AgLa₂KS₄ (Cmcm)
functional: r2SCAN+rVV10
hole effective mass along a: 0.45 m₀
hole effective mass along c: 2.1 m₀
hole effective mass along [010]: 18 m₀

GaFeGd₃S₇ (P6₃)
functional: r2SCAN meta-GGA
hole eff. mass (ab plane): 15 m₀
hole effective mass along c: 1.7 m₀

Ba₃Al₂H₆P₆O₁₈ (R3̄)
functional: r2SCAN meta-GGA
hole eff. mass (ab plane): 5.5 m₀
hole effective mass along c: 5.7 m₀

C₁₁H₁₃CuN₅O₄ (P1̄)
functional: r2SCAN+rVV10
effective hole mass at 16 degrees from the direction perpendicular to the a–c plane: 34 m₀

NbTiEuNaO₆F (Imma)
functional: r2SCAN meta-GGA
hole effective mass along a: 1.6 m₀
hole effective mass along c: 2.2 m₀
hole effective mass along [010]: 3.2 m₀

C4H7N9 (P21/c)
functional: r2SCAN+rVV10
hole effective mass along [010]: 14 m₀

Mo₂ZnO₄ (P1)
functional: r2SCAN+U
effective hole mass at 5 degrees from the direction perpendicular to the a–c plane: 5.4 m₀
hole eff. mass (5° from a): 6.9 m₀
hole eff. mass (2° from ab-plane normal): 41 m₀

AgCaF₃ (Cmmm)
functional: r2SCAN meta-GGA
hole effective mass along a: 5.1 m₀
hole effective mass along [010]: 5.8 m₀
hole effective mass along c: 48 m₀